First-principles data

According to r2SCAN, an O atom (bonded to 4 Zn; 3.11 Å from the defect) at an O vacancy holding one H (charge +1; as H on metal; the missing O was bonded to 4 Zn; nearest metals Zn at 1.7 Å, Zn at 2.0 Å, Zn at 2.2 Å, Zn at 2.7 Å and Zn at 3.2 Å) in amorphous Ga-Zn oxide (Ga:Zn = 1:2) (remark: such values missed their lab check; a learned potential made the glass) has a ¹⁷O quadrupole coupling constant (C_Q) of -2.31 MHz and a quadrupolar asymmetry of 0.79.